hydroxylated (101) face of α-cristobalite SiO2 with 4.9 OH nm⁻² present as single silanols, band of the rock of CH3 bonded to Si (mixed with the antisymmetric Si-C stretch of CH3 bonded to Si; the 2nd highest in wavenumber of 3 such; 2 modes per cell) at the reacting site after the step O-H* + SiMe3(NMe2) → O-SiMe3* + HNMe2, cell area 1.6 nm² / DFT-PBEsol (remark: not checked against measurements; the product may have lower forms; rough, from few k-points) / sum of the two in-plane components of the infrared intensity per cell 110 km/mol